| Crystal | Symmetry | Method | Calculated E_gap [eV] |
|---|---|---|---|
| NaAlSnPbO6 | R3 | DSH | 2.8 |